Computed values

triclinic ZnMg5Ge3O12 in P1 | r²SCAN+D3(BJ)-ATM (remark: doubtful: it includes the strain energy of another functional's geometry) | enthalpy of mixing ΔH_mix from the R-3 end members Zn2GeO4 and Mg2GeO4 -0.981 meV atom⁻¹